First-principles data

Crystal & Space group & Theory & Result \\
\hline
ordered Cs$_{0.25}$Rb$_{0.5}$K$_{0.25}$H & P4/mmm & r2SCAN & V/N 28 Å³ per atom \\
AlCoGe & P4/nmm, tetragonal & HSE06 & net spin moment 0.3 μB/atom \\